According to HSE06 with spin–orbit coupling, electron transport in CaBiO3 (space group No. 14) has a (PF/τ)_max (300 K, abs(S) ≥ 100 μV/K) of 3.7 ×10¹⁰ W/(m K² s) and a (PF/τ)_max (600 K, abs(S) ≥ 100 μV/K) of 25 ×10¹⁰ W/(m K² s).
According to r2SCAN with spin–orbit coupling, electrons in NbPtGa (space group F-43m) (remark: The undoped crystal's own electrons and holes change the coefficient by 10 μV/K or more up to 10¹⁸ per cm³ at 600 K and up to 10¹⁹ at 900 K, and the second set's often at heavier doping and lower temperature too. Those values hang on the gap, and on giving electrons and holes the same relaxation time. HSE06 gives these bands a gap of 0.92 eV) has a maximum PF/τ at 300 K of 7.7 ×10¹⁰ W/(m K² s), a maximum PF/τ at 600 K of 20 ×10¹⁰ W/(m K² s) and a maximum PF/τ at 900 K of 37 ×10¹⁰ W/(m K² s).
According to HSE06 with spin–orbit coupling, electron transport in SrAgScSe3 (space group No. 11) has a maximum PF/τ at 300 K of 4.5 ×10¹⁰ W/(m K² s), a maximum PF/τ at 600 K of 11 ×10¹⁰ W/(m K² s) and a maximum PF/τ at 900 K of 17 ×10¹⁰ W/(m K² s).
According to r2SCAN with spin–orbit coupling, electron transport in LaAlTe2 (space group No. 6) (remark: The undoped crystal's own electrons and holes change the coefficient by 10 μV/K or more up to 10¹⁸ per cm³ at 600 K and up to 10¹⁹ at 900 K, and the second set's often at heavier doping and lower temperature too. Those values, of which some even have their sign reversed, hang on the gap, and on giving electrons and holes the same relaxation time. r2SCAN usually makes a gap too narrow. HSE06 gives these bands a gap of 0.56 eV) has a maximum PF/τ at 300 K of 12 ×10¹⁰ W/(m K² s), a maximum PF/τ at 600 K of 37 ×10¹⁰ W/(m K² s) and a maximum PF/τ at 900 K of 61 ×10¹⁰ W/(m K² s).
According to HSE06 with spin–orbit coupling, p-type conduction in Mg2ZnP2 (space group No. 156) has a maximum PF/τ at 300 K of 8.9 ×10¹⁰ W/(m K² s), a maximum PF/τ at 600 K of 30 ×10¹⁰ W/(m K² s) and a maximum PF/τ at 900 K of 56 ×10¹⁰ W/(m K² s).
At the r2SCAN with spin–orbit coupling level, p-type conduction in AgZnF3 (space group No. 167) (remark: The holes are so heavy that they may hop rather than move in bands, which the calculation assumes) shows a maximum PF/τ at 300 K of 16 ×10¹⁰ W/(m K² s), a maximum PF/τ at 600 K of 14 ×10¹⁰ W/(m K² s) and a maximum PF/τ at 900 K of 13 ×10¹⁰ W/(m K² s).
According to HSE06 with spin–orbit coupling, p-type conduction in ZnGaPS (space group No. 160) has a maximum PF/τ at 300 K of 9.3 ×10¹⁰ W/(m K² s), a maximum PF/τ at 600 K of 28 ×10¹⁰ W/(m K² s) and a maximum PF/τ at 900 K of 54 ×10¹⁰ W/(m K² s).
According to HSE06 with spin–orbit coupling, electron transport in SrSF (space group No. 64) has a maximum PF/τ at 300 K of 96 ×10¹⁰ W/(m K² s), a maximum PF/τ at 600 K of 140 ×10¹⁰ W/(m K² s) and a maximum PF/τ at 900 K of 160 ×10¹⁰ W/(m K² s).
At the r2SCAN with spin–orbit coupling level, electron transport in KCuThS3 (space group No. 63) shows a maximum PF/τ at 300 K of 4.5 ×10¹⁰ W/(m K² s), a maximum PF/τ at 600 K of 11 ×10¹⁰ W/(m K² s) and a maximum PF/τ at 900 K of 17 ×10¹⁰ W/(m K² s).
According to r2SCAN with spin–orbit coupling, p-type conduction in SrIn2 (space group No. 194) (remark: The undoped crystal's own electrons and holes change the coefficient by 10 μV/K or more up to 10²⁰ per cm³ at 300 K, up to 10²⁰ at 600 K and up to 10²⁰ at 900 K, and the second set's often at heavier doping and lower temperature too. Those values, of which some even have their sign reversed, hang on the overlap, and on giving electrons and holes the same relaxation time. r2SCAN can close a real gap. HSE06 gives these bands no gap) has a maximum PF/τ at 300 K of 1.9 ×10¹⁰ W/(m K² s), a maximum PF/τ at 600 K of 7.0 ×10¹⁰ W/(m K² s) and a maximum PF/τ at 900 K of 12 ×10¹⁰ W/(m K² s).
At the HSE06 with spin–orbit coupling level, electron transport in Cu2B2Se3S (space group No. 5) shows a (PF/τ)_max (300 K, abs(S) ≥ 100 μV/K) of 2.8 ×10¹⁰ W/(m K² s) and a (PF/τ)_max (600 K, abs(S) ≥ 100 μV/K) of 22 ×10¹⁰ W/(m K² s).
According to r2SCAN with spin–orbit coupling, p-type conduction in xenotime-type DyAsO4 has a maximum PF/τ at 300 K of 29 ×10¹⁰ W/(m K² s), a maximum PF/τ at 600 K of 52 ×10¹⁰ W/(m K² s) and a maximum PF/τ at 900 K of 60 ×10¹⁰ W/(m K² s).